First-principles data

r²SCANh predicts that Ga$_5$In$_3$P$_8$ (P3m1, #156) has a calculated E$_g$^dir of 1.581 eV.